Task: estimate the LDA result for a neutral manganese antisite on the gallium site (Mn_{Ga}) in Hf2Mn3Ga [R-3m] (simulation box of 24 atoms).
Answer: near-Fermi-level density of states (DOS, window half-width ≈ 0.4 eV) 1.169 states/eV per atom and highest spin moment of any atom 0.015 μ_B

Q: What does MS1 give for Bi3O4Cl [P4/mmm]?
A: The calculated bandgap is 1.20 eV.
In the lab, Bi3O4Cl (phase not stated) shows a band gap of 2.8 eV.